DFT results

compound; space group; method; remark; density of states within about 0.2 eV of the Fermi level [states/eV per atom]; largest spin moment on one atom [μB]; largest orbital moment on one atom, in size [μB]
tetragonal TiFeBC; P4/nmm, no. 129; LDA+SOC; not the ground state; 0.445; 1.264; 0.040